Computed values

Calculations on the gas-phase reaction Si(vinyl)(NMe2)3 → SiH(NMe2)3 + C2H2 with r2SCAN-D4//PBE0-D3(BJ) (remark: not checked against measurements) yield a ΔH_rxn at 298 K of 195.0 kJ mol⁻¹.